* tetragonal Pd-Cu-Zn compound PdCu2Zn3 (P4/mmm): PBEsol density of states within about 0.4 eV of the Fermi energy 0.299 states/eV per atom
* (100) tetragonal Fe-Ni compound Fe4Ni5 surface (I4/mmm), d_slab = 3.8 Å: r²SCAN total magnetic moment per atom 1.78 Bohr magnetons per atom
* rhombohedral Li2HfTeO6 (R3), neutral V_Hf, 70-atom cell, chemical potentials of the pure elements: PBEsol formation enthalpy 17.13 eV
* Sr4SSe3 (P2/c), (110) surface, 11.0 Å film: HSE06 calculated direct band gap 3.415 eV
* orthorhombic magnesium cadmium zinc oxide (MgCdZn2O4) (Cmmm), Cl_O (next to 2 Cd, 2 Mg and 2 Zn), 1 of 16 replaced: r²SCAN substitution energy E_sub 3.78 eV
* PtCuAl, (110) film, about 8 Å thick: HISS workfunction 4.46 eV
* monoclinic Ru-Ni-Pt compound Ru5Ni2Pt (Cm): PBEsol density of states within about 0.4 eV of the Fermi energy 1.258 states/eV per atom, ΔE_mix vs. C2/m Ru5Pt3 and C2/m Ru5Ni3 3.887 meV atom⁻¹
* rhombohedral tantalum disulfide (TaS2) (R-3m), Cu_Ta, 1 of 8 replaced: HSEsol density of states within about 0.4 eV of the Fermi energy 0.349 states/eV per atom
* tetragonal zirconium antimonide (Zr2Sb) (I4/mmm): HSE06 (remark: doubtful: it includes the strain energy of another functional's geometry) ΔEf -0.78 eV/atom
* orthorhombic Zn2SSe (Pmc21), neutral Cu_i, 32-atom supercell: HSE06 calculated largest spacing between adjacent energy levels near the Fermi level 2.334 eV, calculated energy separation between the highest filled and lowest empty states 0.000 eV
* tetragonal BiSbOS2 (P4/nmm): DD-r2SCANH calculated largest spacing between adjacent energy levels near the Fermi level 0.482 eV, calculated energy separation between the highest filled and lowest empty states 0.482 eV
* monoclinic HgPbSSe (P2/m): r2SCAN50 calculated Eg 3.91 eV